## CsScCdBr6 (P312), (11-20) surface, 7.0 Å film
hybrid DFT (HSE06) results
electron affinity: 3.27 eV

## MgZn₂P₂ (magnesium zinc phosphide) (P-3m1, #164), (11-20)-oriented surface, t_film = 5.9 Å
HISS results
ionization energy: 5.48 eV

## Sc-Au-Ag compound ScAu₈Ag₂ (C2/m, #12), (100)-oriented surface, t_film = 7.1 Å
DFT (r2SCAN) results
work function: 4.30 eV

## YMnFeGe₂ (yttrium manganese iron germanide), (100)-oriented slab, thickness ~8 Å, Re replacing the outermost Mn atoms
hybrid DFT (HSE06) results
remark: doubtful
work function: 4.11 eV

## Hf₃VS₂Se₆ (Cm, #8), nanosheet, 1L nanosheet
rVV10 results
energy of formation: -1.08 eV/atom

## Ti-Ga compound Ti₃Ga₅ (Pmmm, #47)
hybrid DFT (HSE06) results
density of states within about 0.4 eV of the Fermi level: 0.362 states/eV per atom

## anatase TiO2 (I41/amd), P substituting for Ti, 1 in 10
r2SCAN+rVV10 results
remark: doubtful
net spin moment of the cell: 0.179 μB
largest spin moment on one atom: 0.039 μB

## HfSe₃ (hafnium triselenide) (P2₁/m, #11), nanosheet, 2 monolayers
HSE06+D3 results
electron affinity: 4.74 eV

## Ti3VAl2N2 (P3m1)
PET-MAD-S 1.6 (machine-learned potential) results
energy of formation: -1.20 eV/atom

## Ru-Cu-Ni-Al compound Ru₃CuNiAl₅ (Pm, #6)
DFT (r2SCAN) results
calculated band gap: 0.00 eV

## Ce-Cd compound CeCd₃ (I4/mmm, #139)
hybrid DFT (HSE06) results
density of states within about 0.4 eV of the Fermi level: 0.285 states/eV per atom
spin polarisation near the Fermi level: 3.13 %
largest spin moment on one atom: 0.991 μB

## Sc-Au-In compound Sc₅Au₄In (P4/mmm, #123), (101)-oriented surface, t_film = 13.2 Å
rMS-RPBEl results
density of states within about 0.2 eV of the Fermi level: 0.662 states/eV per atom

## MgHg₂Te₃ (magnesium mercury telluride) (Cmc2₁, #36)
DFT (r2SCAN) results
energy of formation: -0.47 eV/atom

## Sc3Ru2NiSn3, (10-10) film, about 13 Å thick (on the ordered crystal's own axes)
DFT (r2SCAN) results
density of states within about 0.2 eV of the Fermi level: 0.786 states/eV per atom

## Pd₂GeO₆ (C2/m, #12)
HLE16 results
calculated smallest direct gap: 1.578 eV

## InSnSe₃ (indium tin selenide) (P-31m, #162)
r2SCAN+D3(BJ) results
calculated smallest direct gap: 0.969 eV